First-principles data

| crystal | symmetry | case | method | result |
|---|---|---|---|---|
| ordered In0.5Al0.5Sb0.25As0.75 | P-4m2, No. 115 | -1.5% uniaxial strain along [001] | DFT (LDA) | wavenumber of the lowest-lying optical phonon at the Brillouin zone centre (negative if imaginary) 35.94 1/cm |
| TiAu4 | I4/m, No. 87 | -1.5% uniaxial strain along [100] | DFT (r2SCAN) | wavenumber of the lowest-lying optical phonon at the Brillouin zone centre (negative if imaginary) 66.84 1/cm |
| ZrMo3CN3 | P3m1, No. 156 | - | DFT-PBEsol | wavenumber of the lowest-lying optical phonon at the Brillouin zone centre (negative if imaginary) 132.3 1/cm |
| MnCuGa | P6_3/mmc, No. 194 | - | DFT (r2SCAN) | wavenumber of the lowest-lying optical phonon at the Brillouin zone centre (negative if imaginary) 83.53 1/cm |
| KNa2Au3P2 | R-3m, No. 166 | - | DFT-PBEsol | wavenumber of the lowest-lying optical phonon at the Brillouin zone centre (negative if imaginary) 34.96 1/cm |
| ordered Hf0.5Ti0.5B2 | Pmmm, No. 47 | - | SevenNet-l3i5 (machine-learned potential) | wavenumber of the lowest-lying optical phonon at the Brillouin zone centre (negative if imaginary) 179.3 1/cm |
| SrZnAsI | R-3m, No. 166 | on the lattice of CaZnAsI | HSE06+D3 | wavenumber of the lowest-lying optical phonon at the Brillouin zone centre (negative if imaginary) 31.04 1/cm |
| Cr2S3 | R-3c, No. 167 | - | DFT (r2SCAN) | wavenumber of the lowest-lying optical phonon at the Brillouin zone centre (negative if imaginary) 171.1 1/cm |
| Ti2GeN | R-3m, No. 166 | - | SevenNet-0 (machine-learned potential) | wavenumber of the lowest-lying optical phonon at the Brillouin zone centre (negative if imaginary) 98.92 1/cm |
| Ti2VSi3 | Amm2, No. 38 | -0.8% biaxial strain in the (100) plane | DFT-PBEsol | wavenumber of the lowest-lying optical phonon at the Brillouin zone centre (negative if imaginary) 156.4 1/cm |
| AlB3As4 | R3m, No. 160 | at 10 GPa | PET-MAD-S 1.6 (machine-learned potential) | wavenumber of the lowest-lying optical phonon at the Brillouin zone centre (negative if imaginary) 66.10 1/cm |
| Zn2Cu | P4/nmm | -3.6% biaxial strain in the (001) plane | PET-OMat-S (machine-learned potential) | wavenumber of the lowest-lying optical phonon at the Brillouin zone centre (negative if imaginary) 56.19 1/cm |
| LaAuGa6 | P4/mmm, No. 123 | at 10 GPa | HSE12s | wavenumber of the lowest-lying optical phonon at the Brillouin zone centre (negative if imaginary) 43.31 1/cm |
| YOBr | P4/nmm, No. 129 | on the lattice of LaOBr | DFT (r2SCAN) | wavenumber of the lowest-lying optical phonon at the Brillouin zone centre (negative if imaginary) 27.55 1/cm; one-third of the trace of the high-frequency dielectric tensor 3.976; long-wavelength index of refraction (isotropic average) 1.994; optical anisotropy Δn (n_e − n_o) -0.135 |
| H5NCl2 | Imm2, No. 44 | at 8 GPa | PET-OMat-S+D3(BJ) (machine-learned potential) | wavenumber of the lowest-lying optical phonon at the Brillouin zone centre (negative if imaginary) 129.1 1/cm |
| BaAuAl2Ge | I4mm, No. 107 | - | hybrid DFT (HSE06) | wavenumber of the lowest-lying optical phonon at the Brillouin zone centre (negative if imaginary) 84.43 1/cm |